Calculations on a (11-20)-oriented surface of ScKSe2 (#166) (film thickness 5.9 Å) with DFT (LDA) (remark: doubtful: it includes the strain energy of another functional's geometry) yield a specific surface energy of 0.7 J/m². Calculations on a (100)-oriented surface of Cu3Ni (#139) (film thickness 7.1 Å) with hybrid DFT (HSE06) (remark: doubtful) yield a density of electronic states g(E) within roughly 0.2 eV on either side of the Fermi level of 0.199 states/eV per atom. With rev-vdW-DF2, we obtain for Sn5Au2Sr5 (#12) a density of electronic states g(E) within roughly 0.4 eV on either side of the Fermi level of 0.541 states/eV per atom. With PET-OMat-S (machine-learned potential), we obtain for CrMo4 (#87) a lowest Γ-point phonon frequency excluding acoustic modes (imaginary reported as negative) of 146.6 cm^-1.